formula; space group; method; result
orthorhombic CrMnAs2; Pmma; DFT (r2SCAN); "average Bader volume of Cr 11.4 Å³; average Bader volume of Mn 11.6 Å³; average Bader volume of As 23.2 Å³"
cubic YAgPd6O8; Pm-3; DFT (r2SCAN); "average Bader volume of Ag 15.7 Å³; average Bader volume of Y 11.5 Å³; average Bader volume of Pd 14.4 Å³; average Bader volume of O 9.9 Å³"
Sr2GdOsO6; P21/c; DFT (r2SCAN); "average Bader volume of Sr 16.6 Å³; average Bader volume of Gd 14.0 Å³; average Bader volume of Os 10.7 Å³; average Bader volume of O 13.8 Å³"
monoclinic Tl6I5F; C2/m; r2SCAN+rVV10; "average Bader volume of Tl 31.4 Å³; average Bader volume of I 47.1 Å³; average Bader volume of F 15.8 Å³"
orthorhombic LaGa4; Imma; DFT (r2SCAN); "average Bader volume of La 22.6 Å³; average Bader volume of Ga 20.1 Å³"
CaAl4Si2O11; Cc; DFT (r2SCAN); "average Bader volume of Ca 11.8 Å³; average Bader volume of Al 3.2 Å³; average Bader volume of Si 2.5 Å³; average Bader volume of O 12.0 Å³"
monoclinic RaMoN3; C2/m; DFT (r2SCAN); "average Bader volume of Ra 29.2 Å³; average Bader volume of Mo 11.6 Å³; average Bader volume of N 15.5 Å³"
tetragonal PmCuOS; P4/nmm; DFT (r2SCAN); "average Bader volume of Pm 16.5 Å³; average Bader volume of Cu 12.6 Å³; average Bader volume of O 12.4 Å³; average Bader volume of S 22.6 Å³"